Simulation summary

[DFT (r2SCAN)] Eu2H3I (space group P-3m1): m_e* = 0.62 m0
[DFT (r2SCAN)] Pd9AgSb2 (palladium silver antimonide) (space group P4/mmm): density of states at the Fermi energy = 0.48 per eV per atom
[DFT (r2SCAN)] La2NbIr4Ge3 (lanthanum niobium iridium germanide) (space group P-4m2): shortest Ir–Ge distance = 2.51 Å, shortest Nb–Ir distance = 2.57 Å, shortest La–Ge distance = 3.25 Å
[DFT (r2SCAN)] Fr3KHg2F9 (francium potassium mercury fluoride) (space group P-3m1): mean local plus induced spin moment per Hg atom = 0.35 Bohr magnetons
[DFT (r2SCAN)] ScMg2Ag intermetallic (space group Cmcm): elastic shear modulus = 24.3 GPa, Young modulus = 64.0 GPa, Poisson ratio = 0.32, mass density = 3.94 g/cm^3, incompressibility K = 58.4 GPa, universal anisotropy index (5G_V/G_R + K_V/K_R − 6) = 3.5
[r²SCAN+rVV10] La6As5Se (space group C2/m): average volume per atom = 29.2 Å^3/atom
[DFT (r2SCAN)] Hf5In intermetallic (space group Cmmm): average volume per atom = 22.0 Å^3/atom
[r²SCAN+rVV10] Ba2AlSnS5 (barium aluminum tin sulfide) (space group Cmc21): density of states at the Fermi energy including spin-orbit interaction = 0.14 per eV per atom
[r²SCAN+rVV10] neodymium sulfide iodide (NdSI) (space group R-3m): effective hole mass parallel to the ab plane = 1.2 m0, m_h* along c = 0.61 m0
[DFT (r2SCAN)] Sc10Ga3Sb3 (scandium gallium antimonide) (space group P-62m): electron population outside the atomic regions per formula unit = 0.07
[DFT (r2SCAN)] Cs2ScPu3O12 (cesium scandium plutonium oxide) (space group R-3m): electron density-of-states effective mass = 3.9 m0, N_C (300 K) = 1.9e+20 cm^-3, gap to the next-higher conduction band in the same spin channel = 0.00 eV, absolute energy difference between the majority- and minority-spin conduction band edges = 0.28 eV, hole effective mass m_h* = 13 m0, m*_DOS,h = 8.6 m0
[DFT (r2SCAN)] ScFe3C (scandium iron carbide) (space group Pm-3m): volume-normalised absorption cross-section of a small spherical particle in water over 400–700 nm = 13 μm²/μm³, volume-normalised absorption cross-section of a small spherical particle in water over 700–1350 nm = 6.9 μm²/μm³